DFT results

Q: What does HSE give for AlAsO4 in I-4?
A: The theoretical least direct gap is 6.61 eV.

Task: estimate the r²SCAN result for TbMgIn in P-62m, no. 189.
Answer: energy of formation -0.53 eV per atom

Task: estimate the an optimally tuned hybrid (PBE-based) result for Li3VO4 in Pmn2_1, no. 31.
Answer: theoretical excess of the least direct gap over the band gap, by the optimally tuned hybrid 0.07 eV, tuned share of exact exchange at short range 25.9 % and spread of the Wannier function that it's tuned on 1.00 Å²

Task: estimate the r²SCAN result for Zr6AgIn in Fm-3m.
Answer: shear modulus 46 GPa and Young's modulus 119 GPa

Task: estimate the r²SCAN result for the (10-1) surface of Hg2Mo2O7 in P-1.
Answer: ionization potential 7.55 eV

Q: What does r²SCAN give for defect chalcopyrite ZnGa2Te4?
A: The energy of formation is -0.47 eV per atom.

Task: estimate the r²SCAN result for Y5CuS4 in C2/m, no. 12 (remark: metallic, and in good metals electrons carry most of the heat).
Answer: Debye mean of the sound speeds 3.54 km/s, highest sound speed in any direction 6.42 km/s, lowest sound speed in any direction 2.71 km/s, acoustic impedance of a polycrystal 27.5 MRayl and least lattice thermal conductivity at 300 K by Cahill's model 0.78 W/(m K)

Q: What does Eliashberg theory (on r2SCAN's linear response, with PBEsol's spin-orbit correction) give for ScHf3Zr2 in P-62m, no. 189?
A: The Sommerfeld coefficient γ in r2SCAN, with any correction for spin-orbit coupling is 9.98 mJ/(mol K²), the superconducting temperature by anisotropic Eliashberg theory in r2SCAN, with any correction for spin-orbit coupling is 0.0 K, the electron-phonon coupling λ is 0.28, the superconducting temperature by isotropic Eliashberg theory in r2SCAN, with any correction for spin-orbit coupling is 0.0 K, the product of λ and the phonons' mean square energy in r2SCAN, with any correction for spin-orbit coupling is 70 meV² and the logarithmic mean energy of the phonons that couple is 13.9 meV.